We ran r²SCAN with HSE06's shift on amorphous Si19Ge14Se67 (remark: a learned potential made the glass) and found that its refractive index at 1550 nm is 2.271.

We ran r²SCAN with HSE06's shift on amorphous As19Se76S5 (remark: a learned potential made the glass) and found that its refractive index at 1550 nm is 2.712.

When Ga–Te–Se glass (13 at.% Ga, 65 at.% Te and 22 at.% Se) is calculated with r²SCAN with HSE06's shift (remark: a learned potential made the glass), the refractive index at 1550 nm is 4.359.

When Ge–As–S glass (42 at.% Ge, 22 at.% As and 36 at.% S) is calculated with r²SCAN with HSE06's shift (remark: a learned potential made the glass), the refractive index at 1550 nm is 3.592.

When Sb–Te glass (41 at.% Sb and 59 at.% Te) is calculated with r²SCAN with HSE06's shift (remark: a learned potential made the glass), the refractive index at 1550 nm is 5.085.

When Ge–Te–Se glass (5 at.% Ge, 64 at.% Te and 31 at.% Se) is calculated with r²SCAN with HSE06's shift (remark: a learned potential made the glass), the refractive index at 1550 nm is 4.265.

We ran r²SCAN with HSE06's shift on Ga–As–Te–Se glass (17 at.% Ga, 31 at.% As, 29 at.% Te and 23 at.% Se) (remark: a learned potential made the glass) and found that its refractive index at 1550 nm is 3.455.

When Ge–Sb–Te glass (18 at.% Ge, 27 at.% Sb and 55 at.% Te) is calculated with r²SCAN with HSE06's shift (remark: a learned potential made the glass), the refractive index at 1550 nm is 5.083.

When amorphous Si15Sn11Te74 is calculated with r²SCAN with HSE06's shift (remark: a learned potential made the glass), the refractive index at 1550 nm is 4.117.

When Ge–As–Se glass (7 at.% Ge, 16 at.% As and 77 at.% Se) is calculated with r²SCAN with HSE06's shift (remark: a learned potential made the glass), the refractive index at 1550 nm is 2.692.

We ran r²SCAN with HSE06's shift on Si–Sb–Te glass (21 at.% Si, 39 at.% Sb and 40 at.% Te) (remark: a learned potential made the glass) and found that its refractive index at 1550 nm is 4.514.

When amorphous Ge40As21Te39 is calculated with r²SCAN with HSE06's shift (remark: a learned potential made the glass), the refractive index at 1550 nm is 4.664.

We ran r²SCAN with HSE06's shift on Si–Te glass (44 at.% Si and 56 at.% Te) (remark: a learned potential made the glass) and found that its refractive index at 1550 nm is 3.007.

We ran r²SCAN with HSE06's shift on amorphous Ge11Si5Te84 (remark: a learned potential made the glass) and found that its refractive index at 1550 nm is 4.190.

When Ge–As–Te glass (30 at.% Ge, 34 at.% As and 36 at.% Te) is calculated with r²SCAN with HSE06's shift (remark: a learned potential made the glass), the refractive index at 1550 nm is 4.390.

We ran r²SCAN with HSE06's shift on Ge–Te–Se glass (6 at.% Ge, 74 at.% Te and 20 at.% Se) (remark: a learned potential made the glass) and found that its refractive index at 1550 nm is 4.539.

When Sb–Te glass (55 at.% Sb and 45 at.% Te) is calculated with r²SCAN with HSE06's shift (remark: a learned potential made the glass), the refractive index at 1550 nm is 5.836.

We ran r²SCAN with HSE06's shift on As–Sb–P–S glass (50 at.% As, 9 at.% Sb, 9 at.% P and 32 at.% S) (remark: a learned potential made the glass) and found that its refractive index at 1550 nm is 3.349.

We ran r²SCAN with HSE06's shift on As–Sb–Se glass (40 at.% As, 11 at.% Sb and 49 at.% Se) (remark: a learned potential made the glass) and found that its refractive index at 1550 nm is 3.198.

When Ge–Sb–Se–S glass (27 at.% Ge, 26 at.% Sb, 28 at.% Se and 19 at.% S) is calculated with r²SCAN with HSE06's shift (remark: a learned potential made the glass), the refractive index at 1550 nm is 3.897.

We ran r²SCAN with HSE06's shift on Ge–As–Se glass (34 at.% Ge, 21 at.% As and 45 at.% Se) (remark: a learned potential made the glass) and found that its refractive index at 1550 nm is 3.060.

When germanium-tellurium-selenium glass (20 at.% Ge, 30 at.% Te and 50 at.% Se) is calculated with r²SCAN with HSE06's shift (remark: a learned potential made the glass), the refractive index at 1550 nm is 3.016.

We ran r²SCAN with HSE06's shift on Ge–As–Sb–Te glass (8 at.% Ge, 39 at.% As, 16 at.% Sb and 37 at.% Te) (remark: a learned potential made the glass) and found that its refractive index at 1550 nm is 4.650.

We ran r²SCAN with HSE06's shift on Ge–Sb–Te glass (24 at.% Ge, 46 at.% Sb and 30 at.% Te) (remark: a learned potential made the glass) and found that its refractive index at 1550 nm is 5.472.

We ran r²SCAN with HSE06's shift on Ga–As–Te–Se glass (12 at.% Ga, 33 at.% As, 24 at.% Te and 31 at.% Se) (remark: a learned potential made the glass) and found that its refractive index at 1550 nm is 3.695.

We ran r²SCAN with HSE06's shift on amorphous Ge18S82 (remark: a learned potential made the glass) and found that its refractive index at 1550 nm is 2.055.

We ran r²SCAN with HSE06's shift on Ge–As–Se glass (26 at.% Ge, 18 at.% As and 56 at.% Se) (remark: a learned potential made the glass) and found that its refractive index at 1550 nm is 2.703.

We ran r²SCAN with HSE06's shift on As–Te–Se glass (32 at.% As, 42 at.% Te and 26 at.% Se) (remark: a learned potential made the glass) and found that its refractive index at 1550 nm is 4.123.

We ran r²SCAN with HSE06's shift on Ge–Te–S glass (8 at.% Ge, 75 at.% Te and 17 at.% S) (remark: a learned potential made the glass) and found that its refractive index at 1550 nm is 4.255.

We ran r²SCAN with HSE06's shift on As–Te–Se glass (13 at.% As, 63 at.% Te and 24 at.% Se) (remark: a learned potential made the glass) and found that its refractive index at 1550 nm is 4.372.

When Ga–Si–Te–Se glass (20 at.% Ga, 34 at.% Si, 30 at.% Te and 16 at.% Se) is calculated with r²SCAN with HSE06's shift (remark: a learned potential made the glass), the refractive index at 1550 nm is 3.067.

When Ge–Se–S glass (31 at.% Ge, 19 at.% Se and 50 at.% S) is calculated with r²SCAN with HSE06's shift (remark: a learned potential made the glass), the refractive index at 1550 nm is 2.105.